Calculated properties

r²SCAN run on Na2O (Fm-3m) finished: shear modulus = 34.8 GPa, Young's modulus = 86 GPa
HSE run on BaCuN (C2/c) finished: computed band gap = 0.53 eV
r²SCAN run on TiFeAs (P-62m) finished: formation energy = -0.68 eV per atom
r2SCAN+U run on Fe(OH)F (Pnma) finished: density = 3.85 g/cm³, energy above competing phases = -14 meV/atom